Computed values

polycrystalline Cu containing 0.155% In (grain size 80 nm, Σ5(310) boundaries) by PBE with saddles → residual solute concentration in the matrix 0.012 at%, energy of segregation -0.846 eV, log₁₀ of the lifetime τ in hours 4.11